At the r2SCAN level, GdPt₂In (space group P6₃/mmc) shows a density of states within about 0.2 eV of the Fermi level of 0.479 states/eV per atom, a spin polarisation near the Fermi level of 7.86 % and a largest spin moment on one atom of 6.839 μB.
At the LDA level, a (010) film of VMo2 (about 11 Å thick ({110} on the underlying cubic axes), with Cr for the outermost V) shows a density of states within about 0.2 eV of the Fermi level of 0.845 states/eV per atom.
According to PBEsol, NbPt₄Pd₂ (space group C2/m) has a density of states within about 0.2 eV of the Fermi level of 0.764 states/eV per atom, a shear modulus (Hill average) of 94.71 GPa, a Young's modulus (Hill average) of 253.5 GPa, a Poisson's ratio (Hill average) of 0.338, a longitudinal speed of sound in a polycrystal of 4.761 km/s and a transverse speed of sound in a polycrystal of 2.353 km/s.
At the optB86b-vdW level, a 2D slab of IrSnSe₄ (space group C2/m) (N = 4 layers) shows a density of states within about 0.2 eV of the Fermi level of 0.608 states/eV per atom.
According to r2SCAN, MnFe (space group P-3m1) has a density of states within about 0.2 eV of the Fermi level of 1.137 states/eV per atom and a mean Fermi velocity of 3.190 10⁵ m/s.
At the PBEsol level, the MgYPt₄Al₂ (112̄0) surface (space group R3̄m) (film thickness 6.4 Å) shows a density of states within about 0.2 eV of the Fermi level of 0.550 states/eV per atom.
At the BEEF-vdW level, a 2D slab of VSn₂S₆ (space group R3̄) (N = 2 layers) shows a density of states within about 0.2 eV of the Fermi level of 0.305 states/eV per atom.
According to OFR2, the Ga₃Bi (101̄0) surface (space group P6₃/mmc) (film thickness 11.4 Å) (remark: doubtful) has a density of states within about 0.2 eV of the Fermi level of 0.298 states/eV per atom.
According to r2SCAN, the Mg₇In₂ (101̄1) surface (space group P3̄1m) (film thickness 8.1 Å) has a density of states within about 0.2 eV of the Fermi level of 0.413 states/eV per atom.
At the BEEF-vdW level, the (100) surface of Nb5GaSn2 (space group C2/c) (10.6 Å film) shows a density of states within about 0.2 eV of the Fermi level of 0.879 states/eV per atom.
According to BEEF-vdW, a 2D slab of NbNiTe₅ (space group Cmcm) (N = 2 layers) (remark: doubtful) has a density of states within about 0.2 eV of the Fermi level of 0.284 states/eV per atom.
According to HSE06, the (11-20) surface of TaWMo2C4 (space group P3m1) (5.8 Å film) has a density of states within about 0.2 eV of the Fermi level of 0.405 states/eV per atom.
According to HSE06, the V₂In (110) surface (space group I4/mmm) (film thickness 11.2 Å) has a density of states within about 0.2 eV of the Fermi level of 0.533 states/eV per atom.
According to PBEsol, the (10-10) surface of ScOsGe (space group P-62m) (18.0 Å film) has a density of states within about 0.2 eV of the Fermi level of 0.420 states/eV per atom.
At the HSE06 level, the ScHfP₂ (110) surface (space group I4₁/amd) (film thickness 9.2 Å) shows a density of states within about 0.2 eV of the Fermi level of 0.253 states/eV per atom.
According to r2SCAN, the Ni₅Al₃ (100) surface (space group Pbam) (film thickness 7.4 Å) has a density of states within about 0.2 eV of the Fermi level of 0.569 states/eV per atom.
According to HSE06, the (100) surface of HfRh2Al5 (space group I4/mmm) (6.1 Å film) has a density of states within about 0.2 eV of the Fermi level of 0.484 states/eV per atom.
According to r2SCAN+rVV10, the Sc₃RuAl₃Sn₂ (101̄0) surface (space group P6̄2m) (film thickness 6.0 Å) has a density of states within about 0.2 eV of the Fermi level of 0.679 states/eV per atom.
According to HSEsol, the (11-20) surface of Ag3Cu (space group P-6m2) (4.2 Å film) has a density of states within about 0.2 eV of the Fermi level of 0.239 states/eV per atom.
At the HSE06+D3(BJ) level, a 2D slab of Zr₂NbTe₆ (space group C2/m) (1 ML) shows a density of states within about 0.2 eV of the Fermi level of 0.372 states/eV per atom.
According to r2SCAN, the (010) surface of RuCo2Ni2Al5 (space group Amm2) (4.0 Å film) has a density of states within about 0.2 eV of the Fermi level of 0.623 states/eV per atom, a spin polarisation near the Fermi level of -22.01 % and a largest spin moment on one atom of 1.660 μB.
At the HISS level, the (100) surface of RuNi4Al5 (space group C2/m) (11.8 Å film) shows a density of states within about 0.2 eV of the Fermi level of 0.261 states/eV per atom.
At the PBEsol level, Ag₂CuAl₄ (space group Imm2) shows a density of states within about 0.2 eV of the Fermi level of 0.338 states/eV per atom, a shear modulus (Hill average) of 30.46 GPa, a Young's modulus (Hill average) of 83.25 GPa, a Poisson's ratio (Hill average) of 0.366, a longitudinal speed of sound in a polycrystal of 4.922 km/s and a transverse speed of sound in a polycrystal of 2.260 km/s.
According to HSE06, the (11-20) surface of Nb3TiC2Ge2 (space group P3m1) (7.9 Å film) has a density of states within about 0.2 eV of the Fermi level of 0.378 states/eV per atom.
According to BEEF-vdW, the ScNiSi₃ (100) surface (space group Cmmm) (film thickness 3.8 Å) has a density of states within about 0.2 eV of the Fermi level of 0.606 states/eV per atom.
According to HSE06, the (11-20) surface of Ti2PdN (space group P63/mmc) (4.4 Å film) has a density of states within about 0.2 eV of the Fermi level of 0.525 states/eV per atom.
According to PBEsol, Ag₃Cu₇ (space group P4/mmm) has a density of states within about 0.2 eV of the Fermi level of 0.315 states/eV per atom.
According to PBEsol, the Ti₂Co₂Al (100) surface (space group P4/mbm) (film thickness 6.8 Å) has a density of states within about 0.2 eV of the Fermi level of 1.052 states/eV per atom.
According to r2SCAN-L, the D019 Ti₃Sn (101̄1) surface (film thickness 10.3 Å) has a density of states within about 0.2 eV of the Fermi level of 1.322 states/eV per atom.
According to r2SCAN, the (110) surface of Sc3VRu4 (space group P4/mmm) (4.4 Å film) has a density of states within about 0.2 eV of the Fermi level of 0.677 states/eV per atom.
At the HSE06 level, Mg₃RuRh₂Sn₃ (space group P6̄2m) (remark: doubtful) shows a density of states within about 0.2 eV of the Fermi level of 0.316 states/eV per atom.
At the SG4 level, Ba₂SrPd (space group Immm) shows a density of states within about 0.2 eV of the Fermi level of 0.637 states/eV per atom.